Simulation summary

## beta-Ga2O3 (space group C2/m), N on O's site next to N on O's site, charge +1, spin 1/2, on the O site with 3 Ga at a mean 1.87 Å and the O site with 3 Ga at a mean 1.87 Å, about C2h symmetry, nucleus: Ga with 6 O at 1.91 to 2.12 Å, 4.35 Å from the atom with the most spin, mean of 4 alike
hybrid DFT (HSE06) results
remark: this charge is never the stable one
nuclear quadrupole coupling constant (NQCC) of gallium-69: 14.5 MHz
quadrupolar asymmetry parameter ηQ: 0.48
N↑ − N↓ in the atom's Voronoi cell: 0.000 electrons

## gas-phase reaction FeCpCl(CO)2 → FeCl(CO)2 + Cp
CCSD(T)//PBE0-D3(BJ) results
remark: not checked against measurements; a ground state's spin is unsure; a large T1 diagnostic
bond dissociation enthalpy at 298 K: 342.2 kJ/mol

## initially clean Mo(110) after adsorption of 4.8 F atoms per nm², removal of one surface atom as Mo(g), A = 0.84 nm² per surface cell
rev-vdW-DF2//r²SCAN+rVV10 results
remark: not checked against measurements; an upper bound
energy required for removal at the least strongly held site found, any ligands being taken from the surface: 6.87 eV

## zinc blende GaN with Er on 41.7% of the cation sites, stress-free, one quasi-random Ga28Er20N48 cell
DFT (PBEsol) results
remark: not checked against measurements
unit-cell parameter a: 4.779 Å

## clean tungsten (110) surface, reaction MoO2Cl2 → MoO2Cl2* (between the inhibitors) at a full inhibitor layer of acetylacetone (enol) (bound by Hacac → C5H7O2* + ½ H2; 2.7 per nm²), slab cell with a surface area of 1.48 nm²
optB88-vdW//r²SCAN+rVV10 results
remark: not checked against measurements; the top may be a constrained point on the way into the layer
transition-state energy referenced to the reactants at infinite separation: -0.20 eV
activation energy from the adsorbed state: 0.49 eV

## cubic SnCo4Sb12 (space group Im-3), DFT-r2SCAN optimised crystal structure
r²SCAN with spin–orbit coupling + Boltzmann transport with a constant mean free path results
remark: the same calculation in r2SCAN missed its lab check
ordinary Hall effect (OHE) coefficient at 295 K (weak field, negative for electrons): -6.78 ×10⁻¹⁰ m³/C

## gaseous Pd(hfac), name: (hexafluoroacetylacetonato)palladium
binary-encounter-Bethe (BEB) theory on Hartree-Fock orbitals with an ωB97M-V threshold results
remark: not checked against measurements; its ionization threshold is unsure; Hartree-Fock's electronic state may differ from DFT's
Maxwellian EII rate coefficient at kT_e = 2 eV: 2.1e-16 m³/s
Maxwellian EII rate coefficient at kT_e = 3 eV: 1.9e-15 m³/s
Maxwellian EII rate coefficient at kT_e = 5 eV: 1.4e-14 m³/s
Maxwellian EII rate coefficient at kT_e = 10 eV: 9.4e-14 m³/s

## diamond cubic Si (space group Fd-3m), pair made of an O interstitial and a substitutional Zn impurity (O_i–Zn_Si), lowest-energy configuration for each charge state
hybrid DFT (HSE06) results
remark: the pair may not be bound; a charge isn't stable at this strain
Fermi level above EV at which the stable charge state changes between -1 and -2, for a hydrostatic volume change of -1.5%: 0.968 eV
defect level (-1/-2) above Ev with -2% biaxial strain in the (001) plane, in the energetically preferred orientation: 0.969 eV
defect level (-1/-2) above Ev with +2% biaxial strain in the (001) plane, in the energetically preferred orientation: 0.857 eV
ε(-1/-2) − E_VBM for the lowest-energy orientation under [110] uniaxial stress at -1% strain: 0.899 eV

## fcc Rh(110) surface covered by a thin Rh2O3 layer quenched from the melt, 45 atoms/nm² layer, averaged over 2 samples, 123 Å² surface cell
LAK + Boltzmann transport results
remark: the same calculation in r2SCAN missed its lab check; a learned potential made the layer
degree of diffuse electron scattering, 1 - p (0 when purely specular): 0.917
current-direction-averaged slope of film resistivity versus inverse thickness per surface, thick-film limit: 5.45 μΩ cm nm
surface-scattering contribution to the resistivity–thickness product per surface, thick-film limit, current along [1-10]: 4.24 μΩ cm nm
surface-scattering contribution to the resistivity–thickness product per surface, thick-film limit, current along [001]: 6.67 μΩ cm nm

## hafnon (HfSiO4), N dopant on an O site (NO), charge 0, spin 1/2, about Cs symmetry, nucleus: O with 1 Si at 1.63 Å and 2 Hf at 2.11 to 2.26 Å, 3.04 Å from the atom with the most spin, mean of 2 alike
r²SCAN on HSE06 geometries results
¹⁷O quadrupole coupling constant: -2.56 MHz
N↑ − N↓ in the atom's Voronoi cell: 0.010 electrons

## monoclinic ZnGaInO4 (space group P2/m), pair made of a Zn vacancy and an Al dopant on a Ga site (VZn–AlGa), Ga and Zn ordered in rows, charge -1, spin 1/2, about C1 symmetry, nucleus: Ga with 4 O at 1.83 to 1.89 Å, 2.39 Å from the atom with the most spin
hybrid DFT (HSE06) results
remark: this charge is never the stable one; the isotropic part lacks core polarization
⁶⁹Ga A-tensor eigenvalue of least magnitude: -53.3 MHz
gallium-69 hyperfine parameter along the principal axis of second-strongest coupling: -55.9 MHz
principal value of A(⁶⁹Ga) with the greatest magnitude: -57.1 MHz

## a-InGaO (In:Ga = 1:2), Ga atom (bonded to 5 O; to 4 O without the defect; 3.67 Å from the defect) at an O vacancy holding one H (charge +1; as H on metal; the missing O was bonded to 1 In and 3 Ga; nearest metals Ga at 2.1 Å, Ga at 2.1 Å, In at 2.2 Å, Ga at 2.4 Å and Ga at 3.2 Å)
DFT (r2SCAN) results
remark: not checked against measurements; a learned potential made the glass; without the cell's charged background, about 0.2 eV higher per unit of positive charge; with the core hole its sign may differ
initial-state Ga 1s core-level shift (CLS) from the mean Ga binding energy in the defect-free film: 0.29 eV
initial-state ΔBE(Ga 1s) vs. the same atom without the defect: 0.04 eV